DFT results

low-density a-InGaZnO₄ model with ρ = 5.53 g·cm⁻³, O atom (bonded to 1 In, 1 Ga and 1 Zn; 2.42 Å from the defect) at an O vacancy holding two H (charge 0; as two H on metals; the missing O was bonded to 1 In and 2 Ga; nearest metals Ga at 1.6 Å, In at 2.2 Å, Ga at 2.5 Å, Zn at 2.9 Å and Ga at 3.6 Å)
functional: DFT (r2SCAN)
remark: such values missed their lab check; a learned potential made the glass
C_Q(¹⁷O): 5.25 MHz
η (EFG): 0.71